amorphous HfO₂ with a surface fluorine density of 6.7 nm⁻², surface Hf atom (bonded to 5 O and F, and to Cl of the adsorbate; 3.3 Å below the adsorbate-free surface's top heavy atom) beside intact adsorbed AlMe2Cl, surface coverage 0.84 nm⁻² | HSE06 ΔSCF on r²SCAN+rVV10 geometries (remark: its lab check passed, but had no case like this; one small patch, and a learned potential made the glass; the surface is metastable, as it has a lower form; less sure for a transition metal in a compound) | Hf 4f7/2 core-level shift with respect to the substrate line: 0.86 eV